Computed values

r²SCAN and r²SCAN+rVV10 run on SrY2Se4 (#62) finished: static dielectric constant = 16
r²SCAN+rVV10 run on Nb2PS10 (#18) finished: highest phonon frequency = 624 cm-1, mean phonon frequency = 276 cm-1, Debye temperature of the mean phonon frequency = 530 K, widest phonon gap = 50 cm-1, zero point energy = 51.3 meV/atom, isochoric specific heat at 298 K = 0.508 J/(g K)
HSE06 + SOC run on Cu2ZnIn2S5 (#8), electron transport finished: highest power factor over relaxation time (300 K) = 1.6 ×10¹⁰ W/(m K² s), highest power factor over relaxation time (600 K) = 4.3 ×10¹⁰ W/(m K² s), highest power factor over relaxation time (900 K) = 7.7 ×10¹⁰ W/(m K² s)
r²SCAN+rVV10 and r²SCAN run on Al5Sb3Se3 (#25) (remark: signs depend on the cell's orientation) finished: piezoelectric strain coefficient (d15) = -5.6 pC/N, piezoelectric strain coefficient (d24) = -7.2 pC/N, piezoelectric strain coefficient (d31) = -1.0 pC/N, piezoelectric strain coefficient (d32) = 0.2 pC/N, piezoelectric strain coefficient (d33) = 0.1 pC/N